We ran hybrid DFT (HSE06) on cubic Mg1 Pt4 Y1 (space group No. 216) (cell parameters taken from MgYNi4) and found that its lowest optical-branch frequency at the BZ center (negative for an imaginary mode) is -74.53 cm-1.